Calculated properties

InGaZnO$_4$ in the amorphous phase, In atom (bonded to 6 O; 3.64 Å from the defect) at an O vacancy holding one H (charge -1; as H on metal; the missing O was bonded to 2 In and 1 Zn; nearest metals In at 1.9 Å, Zn at 2.2 Å, In at 2.2 Å, Ga at 3.3 Å and Ga at 3.6 Å) / DFT (r2SCAN) (remark: such values missed their lab check, which had only other elements; a learned potential made the glass; it may ionize in a larger cell; metals trap two of the electrons, and in HSE06 such forms are almost never as stable as charge +1; includes a lasting rearrangement of the glass) / quadrupole coupling C_Q of ¹¹⁵In -201 MHz / field-gradient asymmetry η 0.86